Calculated properties

## niobium diselenide, 2D form, bilayer, 180° twist, Se on top of Nb
DFT-PBE results
computed band gap: 0.00 eV

## tungsten ditelluride, 2D form, 2L, parallel orientation, Te eclipsing Te
DFT (LDA) results
computed band gap: 1.10 eV